DFT (LDA) run on Ti₂NSb in P6₃/mmc, (112̄0)-oriented surface, t_film = 8.0 Å finished: work function = 4.10 eV
r²SCAN+D3(BJ) run on Ca6Zn5Sn in Immm, (100) surface, 7.7 Å film finished: surface energy = 0.89 J/m²
HSEsol run on V₄Mo, slab cut parallel to the (0001) plane, approximately 9 Å thick, {111} in cubic notation finished: density of states within about 0.2 eV of the Fermi level = 0.802 states/eV per atom
DFT-HSE06 run on Y₂Cu₂Te in P6̄m2, Co_{Cu} (site 2 of 2), sublattice concentration 1/12 finished: substitution energy = 0.84 eV
DFT-PBEsol run on BaZnInGa₂ in Imm2 finished: volume = 23.0 Å³ per atom
r²SCAN+SOC run on TaNb₂Ge₆ in C222 finished: formation energy = -0.29 eV per atom
DFT-PBEsol run on YScNb₂Ge₂ in P4mm, V_{Ge}⁰ (next to 4 Nb, 1 Sc and 4 Y), supercell of 24 atoms finished: density of states within about 0.4 eV of the Fermi level = 0.918 states/eV per atom
DFT-PBEsol run on Ba₄V₂Se₅S₃ in P1 finished: density of states within about 0.4 eV of the Fermi level = 0.419 states/eV per atom, spin polarisation near the Fermi level = 90.61 %, largest spin moment on one atom = 0.948 μB, energy of mixing from Ba2VS4 and Ba2VSe4 in the P21/m structure = -6.973 meV/atom
vdW-DF2 run on W₂Mo₃S₄Se₆ in Cm, atomically thin sheet, 1-layer-thick film (remark: doubtful: it includes the strain energy of another functional's geometry) finished: formation energy = -0.53 eV per atom
vdW-DF2 run on Cu3VSe2Te2 in Cmm2, P substituting for Te, 1 in 8 (remark: doubtful: it includes the strain energy of another functional's geometry) finished: substitution energy = 0.43 eV
DFT-PBEsol run on Eu₂RuH₆ in Fm3̄m, (110)-oriented surface, t_film = 7.8 Å finished: work function = 2.70 eV
DFT-PBEsol run on Mg₄La₂PtPd in Amm2 finished: elastic Debye temperature = 254.0 K